Calculations on rhombohedral PbMgO3 in R-3, rhombohedral with HSE yield a formation energy per atom of -1.56 eV per atom.

With r2SCANh, we obtain for orthorhombic BaTbAgTe3 in Cmcm, orthorhombic a formation energy per atom of -1.55 eV per atom.

Calculations on rhombohedral TiSn(BO3)2 in R-3, rhombohedral with r²SCAN yield a formation energy per atom of -2.50 eV per atom.

With r2SCAN+rVV10, we obtain for orthorhombic Li2Ba5Sr4 in Pbam, orthorhombic a formation energy per atom of 0.00 eV per atom.

With r²SCAN, we obtain for tetragonal Sc2RuTl in P4/mmm, tetragonal a formation energy per atom of -0.55 eV per atom.

Calculations on Fe7Al12 in P-1 with GGA-PBEsol yield a formation energy per atom of -0.31 eV per atom.

With r²SCAN, we obtain for cubic SrIr2 in Fd-3m, cubic a formation energy per atom of -0.33 eV per atom.

With r2SCAN+rVV10, we obtain for pyrite-type MgSe2 a formation energy per atom of -1.00 eV per atom.